DFT results

NaRhGeO$_{4}$ (space group Imma, No. 74) | r²SCAN shifted to the HSE06 gap | onset of direct absorption at 1 per μm: 3.80 eV | calculated onset above band gap: 0.37 eV | onset of direct absorption at 10 per μm: 3.92 eV | direct absorption at 589 nm: 0.00 per μm | efficiency of an ideal solar cell 0.5 μm thick by direct absorption: 0.3 %